Simulation summary

trigonal CrBiTeO6 (P-31c) was studied in r2SCAN+U, where its m* of holes parallel to the (001) plane equals 5.2 m₀ and its mh* along c equals 3.6 m₀.

Within DFT-r2SCAN, tetragonal InNi2MnN (P4/mmm) is found to have a real part of the dielectric function at 633 nm of 3.8 and an Im(ε) at 633 nm of 16.

Within DFT-r2SCAN, pyrite-type CuTe2 is found to have an Im ε_inter at ħω = 0.5 eV of 68, an Im ε_inter at ħω = 0.75 eV of 32, an Im ε_inter at ħω = 1 eV of 14, an Im ε_inter at ħω = 1.25 eV of 13, an Im ε_inter at ħω = 1.5 eV of 15 and an Im ε_inter at ħω = 2 eV of 19.

monoclinic C8H12Ag2FeN4O2S2 (P21/c) was studied in r2SCAN+SOC, where its SOC-induced valence-band spin splitting equals 0.00 meV, its valence-band spin-splitting coefficient α equals 0.00 eV Å, its conduction-band spin splitting equals 0.00 meV and its linear spin-splitting coefficient of the conduction band equals 0.00 eV Å.

Within DFT-r2SCAN, orthorhombic Al2W3V3 (Pmm2) is found to have an average net Bader charge per V atom of 0.56 e, an average net Bader charge per W atom of -1.31 e and an average net Bader charge per Al atom of 1.13 e.

monoclinic PuUK2N4 (P2/m) was studied in DFT-r2SCAN, where its average net Bader charge per K atom equals 0.77 e, its average net Bader charge per U atom equals 2.46 e, its average net Bader charge per Pu atom equals 2.05 e and its average net Bader charge per N atom equals -1.51 e.

triclinic WMgLa2O6 (P-1) was studied in r2SCAN+U, where its average spin moment per W atom including induced moments equals 2 μ_B.

orthorhombic SnP2N4 (Cmm2) was studied in DFT-r2SCAN, where its electron effective mass along a equals 1.5 m₀, its effective electron mass in the b direction equals 1.6 m₀ and its electron effective mass along c equals 6.0 m₀.

orthorhombic NiY2C4 (Ibam) was studied in DFT-r2SCAN, where its mean imaginary dielectric constant ε₂ due to interband transitions at wavelengths of 800 to 2500 nm equals 20.

Mn2PdPt3 (Pmc21) was studied in DFT-r2SCAN, where its mean atomic volume equals 14.9 Å³/atom.

Within DFT-r2SCAN, Ba2ErCu3O6 (P4/mmm) is found to have a M_tot (excl. 4f) of 0.00 μB per formula unit.

monoclinic Zn2Au8Hf (C2/m) was studied in DFT-r2SCAN, where its real part of the dielectric function at 633 nm equals -11 and its Im(ε) at 633 nm equals 27.

Within DFT-r2SCAN, BaGeWO6 (P-31c) is found to have a principal EFG component Vzz at the Ba site of -8.70 ×10²¹ V/m², a ηQ(Ba) of 0.00, a magnitude of CQ(Ba) of 49.6 MHz, a Ba NQR frequency ν_NQR (highest line) of 24.8 MHz, a principal EFG component Vzz at the Ge site of -1.39 ×10²¹ V/m² and a ηQ(Ge) of 0.00.

keutschite (Cu2AgAsS4) was studied in DFT-r2SCAN, where its principal EFG component Vzz at the As site equals 0.28 ×10²¹ V/m², its ηQ(As) equals 0.00, its magnitude of CQ(As) equals 2.13 MHz, its As NQR frequency ν_NQR (highest line) equals 1.06 MHz, its principal EFG component Vzz at the S site equals 19.1 ×10²¹ V/m² and its ηQ(S) equals 0.13.

Within r2SCAN+rVV10, Ba2BeZrS5 (Cmc21) is found to have a ⟨V_Bader⟩(Ba) of 25.3 Å3, a ⟨V_Bader⟩(Be) of 2.3 Å3, a ⟨V_Bader⟩(Zr) of 12.7 Å3 and a ⟨V_Bader⟩(S) of 30.3 Å3.

Within r2SCAN+rVV10 shifted to the HSE06 gap, triclinic C14H12O3 (P-1) is found to have an absorption threshold for vertical transitions at α = 1 μm⁻¹ of 3.93 eV, a computed absorption edge offset above Eg of 0.04 eV, an absorption threshold for vertical transitions at α = 10 μm⁻¹ of 4.22 eV, an α_dir(589 nm) of 0.00 per μm and an ideal PCE at 0.5 μm absorber thickness (direct transitions only) of 0.1 %.

trigonal Zr5Na4O12 (P-3m1) was studied in DFT-r2SCAN, where its hull distance equals 91 meV per atom, its cohesive energy per atom equals 6.30 eV/atom and its crystallographic density Dx equals 4.10 g cm⁻³.

tetragonal Au2Mg3 (I4/mmm) was studied in DFT-r2SCAN, where its real part of the dielectric function at 633 nm equals -22 and its Im(ε) at 633 nm equals 15.

Sc5IrAg4 (P4/mmm) was studied in DFT-r2SCAN, where its orbital-resolved DOS at EF for Sc 3d (eV⁻¹ per Sc atom) equals 0.84, its orbital-resolved DOS at EF for Ir 5d (eV⁻¹ per Ir atom) equals 0.62 and its orbital-resolved DOS at EF for Ag 4d (eV⁻¹ per Ag atom) equals 0.071.

Within DFT-r2SCAN, tetragonal BeTa2 (I4/mcm) is found to have a formation energy from the elements of -0.19 eV/atom.

Within r2SCAN+rVV10, trigonal ScSrNaCl6 (P-31c) is found to have a ⟨V_Bader⟩(Na) of 9.7 Å3, a ⟨V_Bader⟩(Sr) of 18.9 Å3, a ⟨V_Bader⟩(Sc) of 9.6 Å3 and a ⟨V_Bader⟩(Cl) of 33.6 Å3.

Within r2SCAN+rVV10, triclinic C5H9NS2 (P-1) is found to have a Pugh's ratio B/G of 2.11, a P-wave velocity VP of 3.58 km s⁻¹, a speed of sound (transverse waves) of 1.93 km s⁻¹, an average sound speed v_avg of 2.15 km s⁻¹, a Debye temperature of 296 K and a κ_min of 0.88 W/mK.

trigonal SnAg2BaSb2 (P-3m1) was studied in r2SCAN+rVV10, where its real part of the dielectric function at 633 nm equals 2.9 and its Im(ε) at 633 nm equals 30.

Within DFT-HSE06, trigonal NiRaIO6 (P312) is found to have a computed smallest direct gap of 2.36 eV and a computed electronic band gap Eg with SOC included of 2.26 eV.